First-principles data

Calculations on SmCu2Ge2 [I4/mmm] with hybrid DFT (HSE06) (remark: not the ground state) yield a calculated electronic band gap of 0.00 eV.
Calculations on orthorhombic NaO$_{2}$Cl [Cmcm] with r²SCANh yield a calculated electronic band gap of 3.56 eV.
With hybrid DFT (HSE06), we obtain for orthorhombic ScBiO$_{4}$ (scandium bismuth oxide) [Cmmm] a calculated electronic band gap of 1.68 eV.
With HSEsol, we obtain for rhombohedral In$_{2}$TeSe [R3m] a calculated electronic band gap of 0.67 eV.
With hybrid DFT (HSE06), we obtain for trigonal SrV$_{2}$PdO$_{8}$ (strontium vanadium palladium oxide) [P$\bar{3}$] a calculated electronic band gap of 3.47 eV.
With HSE12, we obtain for zinc-blende magnesium selenide ((001) plane strained biaxially by +1.2%) a calculated electronic band gap of 3.86 eV. In experiments on unstrained MgSe (zincblende, F-43m), the band gap is 4.0 eV.
Calculations on tetragonal YIn$_{4}$As$_{5}$ (yttrium indium arsenide) [I$\bar{4}$m2] with HISS yield a calculated electronic band gap of 1.02 eV.
Calculations on CsCl-type RuV ((110) plane strained biaxially by +3%, remaining dimensions unchanged) with rev-vdW-DF2 yield a calculated electronic band gap of 0.00 eV. When unstrained RuV (CsCl type, Pm-3m) is measured, the band gap is 0 eV (a metal, no gap).
With optB88-vdW, we obtain for LaIr [P63/mmc] a calculated electronic band gap of 0.00 eV.
Calculations on TlInSeI6 [I-4] with DFT-PBEsol yield a calculated electronic band gap of 1.07 eV.
With HSE06+D3, we obtain for triclinic Al$_{2}$SeSI$_{2}$ [P$\bar{1}$] a calculated electronic band gap of 2.79 eV.
With PBE0, we obtain for monoclinic silica [C2] (uniaxially strained by -0.75% along [100]) a calculated electronic band gap of 8.34 eV. When unstrained SiO2 (phase not stated) is measured, the band gap is 9.0 eV (300 K).